Simulation summary

Ga2MgTe3Se in P1, #1 | r²SCAN | hole effective mass mh* harmonically averaged over directions: 0.371 m_0 | isotropic shear modulus μ (Hill approximation): 17.60 GPa | polycrystalline Young's modulus (Hill): 44.47 GPa | ω_max(Γ) of the simulation cell: 268.9 cm^-1 | mixing energy relative to MgGa2Te4 and MgGa2Se4 in the I-4 structure: 9.334 meV/atom | Poisson's ratio (Voigt–Reuss–Hill average): 0.263